{"compound": "isolated slab with 6 metal-atom layers built from bulk P21/c Hf0.5Zr0.5O2 in the (111) orientation", "system": "Hf/Zr alternating plane by plane, clean surfaces, 2 substitutional Gd at Hf sites with 1 O vacancy in a 49 Å² lateral cell, dopants in the second cation layer from the surface", "method": "r²SCAN+rVV10", "remark": "not checked against measurements", "solution energy (taking up bixbyite Gd2O3 and giving off monoclinic HfO2) [eV per Gd]": 0.049, "change on doping in the vacuum-level step (face near the dopants minus far face) [eV]": -0.79}
{"compound": "a free-standing (111) film of 6 cation layers cut from cubic (fluorite, Fm-3m) CeO2", "system": "1×2 cell, bare, doped with 2 Gd for Ce and 1 O vacancy per 102 Å² cell, dopants in the second cation layer", "method": "PBEsol on r²SCAN+rVV10 geometries", "remark": "not checked against measurements", "solution energy (taking up bixbyite Gd2O3 and giving off fluorite CeO2) [eV per Gd]": 0.130, "change on doping in the vacuum-level step (face near the dopants minus far face) [eV]": -0.38}
{"compound": "a free-standing (001) film of 6 cation layers cut from antipolar orthorhombic (Pbca) ZrO2", "system": "indexed on a 10.1 × 5.3 × 5.1 Å cell, bare, doped with 2 Gd for Zr and 1 O vacancy per 53 Å² cell, dopants in the outermost cation layer", "method": "r²SCAN on r²SCAN+rVV10 geometries", "remark": "not checked against measurements; includes a lasting rearrangement of the host", "solution energy (taking up bixbyite Gd2O3 and giving off monoclinic ZrO2) [eV per Gd]": -0.311, "change on doping in the vacuum-level step (face near the dopants minus far face) [eV]": -0.08}